We ran QSGW on bcc SF6 (at 8 GPa) and found that its theoretical lowest direct bandgap is 14.48 eV.
When Sr3HfZrO7 [I4mm] is calculated with hybrid DFT (HSE06), the theoretical lowest direct bandgap is 5.098 eV.